First-principles data

## LaI2F [R3m]
r2SCAN shifted to the HSE06 gap + spin-orbit coupling results
onset of direct absorption at 1 per μm: 3.45 eV
calculated onset above band gap: 0.06 eV
onset of direct absorption at 10 per μm: 4.10 eV
direct absorption at 589 nm: 0.00 per μm
efficiency of an ideal solar cell 0.5 μm thick by direct absorption: 1.5 %

## Ni2ZnRb3F9 [P-3m1]
r2SCAN+U shifted to the HSE06 gap results
onset of direct absorption at 1 per μm: 6.35 eV
calculated onset above band gap: 0.08 eV
onset of direct absorption at 10 per μm: 6.57 eV
direct absorption at 589 nm: 0.00 per μm
efficiency of an ideal solar cell 0.5 μm thick by direct absorption: 0.0 %

## Rb3AsO4 [Pnma]
r2SCAN shifted to the HSE06 gap results
onset of direct absorption at 1 per μm: 5.95 eV
calculated onset above band gap: 0.73 eV
onset of direct absorption at 10 per μm: 6.47 eV
direct absorption at 589 nm: 0.00 per μm
efficiency of an ideal solar cell 0.5 μm thick by direct absorption: 0.0 %

## stillwellite-type strontium borophosphate
r2SCAN shifted to the HSE06 gap results
onset of direct absorption at 1 per μm: 8.77 eV
calculated onset above band gap: 1.34 eV
onset of direct absorption at 10 per μm: 9.39 eV
direct absorption at 589 nm: 0.00 per μm
efficiency of an ideal solar cell 0.5 μm thick by direct absorption: 0.0 %

## Y2MgCoO6 [P21/c]
r2SCAN+U shifted to the HSE06 gap results
onset of direct absorption at 1 per μm: 2.99 eV
calculated onset above band gap: 0.12 eV
onset of direct absorption at 10 per μm: 3.19 eV
direct absorption at 589 nm: 0.00 per μm
efficiency of an ideal solar cell 0.5 μm thick by direct absorption: 4.7 %

## C24H32N10O10Zn [P-1]
r2SCAN+rVV10 shifted to the HSE06 gap results
onset of direct absorption at 1 per μm: 3.54 eV
calculated onset above band gap: 0.03 eV
onset of direct absorption at 10 per μm: 4.26 eV
direct absorption at 589 nm: 0.00 per μm
efficiency of an ideal solar cell 0.5 μm thick by direct absorption: 0.9 %

## Pb2V2O11Se2 [P-1]
r2SCAN shifted to the HSE06 gap results
onset of direct absorption at 1 per μm: 3.71 eV
calculated onset above band gap: 0.05 eV
onset of direct absorption at 10 per μm: 3.91 eV
direct absorption at 589 nm: 0.00 per μm
efficiency of an ideal solar cell 0.5 μm thick by direct absorption: 0.5 %

## Ta2Ba4O9 [P-3c1]
r2SCAN shifted to the HSE06 gap results
onset of direct absorption at 1 per μm: 5.43 eV
calculated onset above band gap: 0.22 eV
onset of direct absorption at 10 per μm: 6.07 eV
direct absorption at 589 nm: 0.00 per μm
efficiency of an ideal solar cell 0.5 μm thick by direct absorption: 0.0 %

## SrSb2F12 [C2]
r2SCAN+rVV10 shifted to the HSE06 gap results
onset of direct absorption at 1 per μm: 7.45 eV
calculated onset above band gap: 0.14 eV
onset of direct absorption at 10 per μm: 8.03 eV
direct absorption at 589 nm: 0.00 per μm
efficiency of an ideal solar cell 0.5 μm thick by direct absorption: 0.0 %

## LuSeI [Pmmn]
r2SCAN+rVV10 shifted to the HSE06 gap results
onset of direct absorption at 1 per μm: 3.69 eV
calculated onset above band gap: 0.72 eV
onset of direct absorption at 10 per μm: 3.85 eV
direct absorption at 589 nm: 0.00 per μm
efficiency of an ideal solar cell 0.5 μm thick by direct absorption: 0.7 %

## C22H16Cl2CuN8O8 [P-1]
r2SCAN+rVV10 shifted to the HSE06 gap results
onset of direct absorption at 1 per μm: 4.14 eV
calculated onset above band gap: 0.94 eV
onset of direct absorption at 10 per μm: 4.18 eV
direct absorption at 589 nm: 0.00 per μm
efficiency of an ideal solar cell 0.5 μm thick by direct absorption: 0.1 %

## Zn2Rb3CsH8 [P-3m1]
r2SCAN shifted to the HSE06 gap results
onset of direct absorption at 1 per μm: 4.02 eV
calculated onset above band gap: 0.03 eV
onset of direct absorption at 10 per μm: 4.88 eV
direct absorption at 589 nm: 0.00 per μm
efficiency of an ideal solar cell 0.5 μm thick by direct absorption: 0.0 %

## TlC4O2F2 [P-1]
r2SCAN shifted to the HSE06 gap results
onset of direct absorption at 1 per μm: 4.19 eV
calculated onset above band gap: 0.15 eV
onset of direct absorption at 10 per μm: 4.40 eV
direct absorption at 589 nm: 0.00 per μm
efficiency of an ideal solar cell 0.5 μm thick by direct absorption: 0.0 %

## Hg2NaCs3F8 [P-3m1]
r2SCAN shifted to the HSE06 gap results
onset of direct absorption at 1 per μm: 4.77 eV
calculated onset above band gap: 0.07 eV
onset of direct absorption at 10 per μm: 5.51 eV
direct absorption at 589 nm: 0.00 per μm
efficiency of an ideal solar cell 0.5 μm thick by direct absorption: 0.0 %

## K3TiOF5 [Cm]
r2SCAN shifted to the HSE06 gap results
onset of direct absorption at 1 per μm: 6.29 eV
calculated onset above band gap: 0.02 eV
onset of direct absorption at 10 per μm: 7.09 eV
direct absorption at 589 nm: 0.00 per μm
efficiency of an ideal solar cell 0.5 μm thick by direct absorption: 0.0 %

## Mn2Ca3O8 [R-3m]
r2SCAN+U shifted to the HSE06 gap results
onset of direct absorption at 1 per μm: 3.53 eV
calculated onset above band gap: 0.02 eV
onset of direct absorption at 10 per μm: 3.73 eV
direct absorption at 589 nm: 0.00 per μm
efficiency of an ideal solar cell 0.5 μm thick by direct absorption: 1.1 %

## AgV2P3O11 [C2/c]
r2SCAN+U shifted to the HSE06 gap results
onset of direct absorption at 1 per μm: 3.05 eV
calculated onset above band gap: 0.17 eV
onset of direct absorption at 10 per μm: 5.19 eV
direct absorption at 589 nm: 0.00 per μm
efficiency of an ideal solar cell 0.5 μm thick by direct absorption: 3.9 %

## MgCd(AsO4)F [C2/c]
r2SCAN shifted to the HSE06 gap results
onset of direct absorption at 1 per μm: 5.06 eV
calculated onset above band gap: 0.62 eV
onset of direct absorption at 10 per μm: 5.56 eV
direct absorption at 589 nm: 0.00 per μm
efficiency of an ideal solar cell 0.5 μm thick by direct absorption: 0.0 %

## BiBaO2Cl [Cmcm]
r2SCAN shifted to the HSE06 gap results
onset of direct absorption at 1 per μm: 4.80 eV
calculated onset above band gap: 0.46 eV
onset of direct absorption at 10 per μm: 5.08 eV
direct absorption at 589 nm: 0.00 per μm
efficiency of an ideal solar cell 0.5 μm thick by direct absorption: 0.0 %

## Na2Li2ZrO4 [C2/m]
r2SCAN shifted to the HSE06 gap results
onset of direct absorption at 1 per μm: 5.17 eV
calculated onset above band gap: 0.12 eV
onset of direct absorption at 10 per μm: 5.65 eV
direct absorption at 589 nm: 0.00 per μm
efficiency of an ideal solar cell 0.5 μm thick by direct absorption: 0.0 %

## C9H10AgClN6O4 [P-1]
r2SCAN+rVV10 shifted to the HSE06 gap results
onset of direct absorption at 1 per μm: 3.49 eV
calculated onset above band gap: 0.01 eV
onset of direct absorption at 10 per μm: 4.29 eV
direct absorption at 589 nm: 0.00 per μm
efficiency of an ideal solar cell 0.5 μm thick by direct absorption: 0.6 %

## C13H16O2 [P-1]
r2SCAN+rVV10 shifted to the HSE06 gap results
onset of direct absorption at 1 per μm: 3.81 eV
calculated onset above band gap: 0.12 eV
onset of direct absorption at 10 per μm: 3.90 eV
direct absorption at 589 nm: 0.00 per μm
efficiency of an ideal solar cell 0.5 μm thick by direct absorption: 0.2 %

## C10H18Cl4CoN2O2 [P-1]
r2SCAN+rVV10 shifted to the HSE06 gap results
onset of direct absorption at 1 per μm: 4.59 eV
calculated onset above band gap: 0.01 eV
onset of direct absorption at 10 per μm: 6.45 eV
direct absorption at 589 nm: 0.00 per μm
efficiency of an ideal solar cell 0.5 μm thick by direct absorption: 0.0 %

## C9H6OS [Pc]
r2SCAN+rVV10 shifted to the HSE06 gap results
onset of direct absorption at 1 per μm: 3.53 eV
calculated onset above band gap: 0.00 eV
onset of direct absorption at 10 per μm: 3.66 eV
direct absorption at 589 nm: 0.00 per μm
efficiency of an ideal solar cell 0.5 μm thick by direct absorption: 1.1 %